Computed values

r2SCAN gives interstitial H in amorphous InGaZnO4 (cooled at 270 K/ps) (charge -1, as a hydroxyl whose O is bonded to In at 2.22 Å, In at 2.24 Å, Zn at 2.24 Å, with the next O 2.32 Å from H) (remark: a learned potential made the glass; this method's wavenumbers just missed their lab check) an ω(O-H), harmonic stretch of 3726 cm-1, a d_O-H of 0.967 Å and a Bader net charge on hydrogen of 0.57 e.